First-principles data

Within r2SCAN+rVV10, a shorted capacitor of polar (Pca21) ZrO2 (111) between Si-ended NiSi2(111) electrodes (6 cation planes thick, fluorite-type NiSi2 strained to fit the film, abrupt single-domain model, polarization counted from cubic fluorite, at the interface that the polarization points away from) (remark: not checked against measurements; the electrode is strained by up to 5.6%; the film reconstructed here) is found to have an area-normalised count of contacts from film zirconium to electrode nickel of 6.6 per nm², a min. contact length (film Zr to electrode Ni) of 3.16 angstrom and a mean interfacial bond length between film Zr and electrode Ni of 3.33 angstrom.